Simulation summary

According to r2SCAN, an isolated 0.87 nm thick (111) slab of orthorhombic TiSi₂ (titanium disilicide) (No. 70) (shortest axis a, longest axis c, slab of 14 atomic planes terminated by Si on both sides, cut 0.28 Å above the next Si plane, top face carrying an ordered F layer at 4.4 atoms nm⁻², at 300 K with current in the [101̄] direction) (remark: not checked against measurements; for the clean film: partly reconstructed from the ideal cut) has a fraction of the adsorbate-free film's ballistic conductance along the same lattice direction of 0.865.
At the RPBE on rescaled PBEsol geometries level, an isolated 1.19 nm thick (0001) slab of hexagonal Co (cobalt) (No. 194) (6 layers of atoms, upper face decorated with ordered chlorine adatoms (9.6 nm⁻²), J ∥ [112̄0], T = 300 K) (remark: not checked against measurements; the adsorbed atoms are so close that they probably repel and overlap; for the clean film: a lower magnetic state may have been missed) shows a fraction of the adsorbate-free film's ballistic conductance along the same lattice direction of 0.793.